Within DFT-r2SCAN, Li2CdSiTe4 in I-4 (+6.75% shear strain between [100] and [001]) is found to have a hole effective mass (harmonic mean over directions) of 0.433 m0, an energy relative to the unstrained structure of 7.695 meV per atom and a shear stress σs of 1.179 GPa.

Within PET-MAD-S 1.6 (machine-learned potential), Tl2BrI in P4/mmm is found to have a lowest zone-center optical phonon frequency (negative if imaginary) of 16.15 cm-1.